First-principles data

[DFT-r2SCAN] SnPdMg (No. 216): bulk modulus = 87 GPa
[DFT-r2SCAN] AgAsO3 (R-3), (11-23) surface (remark: about 1.7 eV less on a face of like energy): semilocal electron affinity = 5.44 eV, semilocal ionisation energy = 6.46 eV